Computed values

theta-Al2O3 [C2/m], vacancy of Al next to a vacancy of O, charge +1, spin 1, on the Al site with 4 O at a mean 1.77 Å and the O site with 3 Al at a mean 1.83 Å, about C1 symmetry, nucleus: Al with 4 O at 1.75 to 1.79 Å, 3.41 Å from the atom with the most spin / PBEsol on HSE06 geometries (remark: the isotropic part lacks core polarization) / isotropic component of the aluminum-27 hyperfine interaction -6.84 MHz / ²⁷Al anisotropic hyperfine constant b (A∥ = a + 2b) -0.35 MHz
AlN (aluminium nitride), Al on the N site, charge +1, spin 3/2, about C3v symmetry, nucleus: Al with 3 N at 1.85 to 1.86 Å and 1 Al at 2.37 Å, 2.37 Å from the atom with the most spin, mean of 3 alike / DD-PBE0 on HSE06 geometries (remark: the isotropic part lacks core polarization) / isotropic component of the aluminum-27 hyperfine interaction 69.9 MHz / ²⁷Al anisotropic hyperfine constant b (A∥ = a + 2b) 9.55 MHz